Simulation summary

intermetallic La$_{27}$Pt$_{17}$Sn (P1) was studied in r2SCAN meta-GGA, where its shear modulus equals 12 GPa and its Young modulus equals 33 GPa. Within r2SCAN+U, Cs$_3$RbCu$_4$S$_8$O$_{32}$ (P-1) is found to have a shear modulus of 24 GPa and a Young modulus of 58 GPa. Within r2SCAN meta-GGA, VPt8 (I4/mmm) is found to have a shear modulus of 88 GPa and a Young modulus of 239 GPa. copper niobium oxide (Cu$_3$Nb$_2$O$_8$) (P-1) was studied in GGA-PBEsol, where its shear modulus equals 49 GPa and its Young modulus equals 128 GPa.